Simulation summary

Calculations on HfRaS3 (No. 140) with r2SCAN+rVV10 yield a computed band gap of 1.34 eV.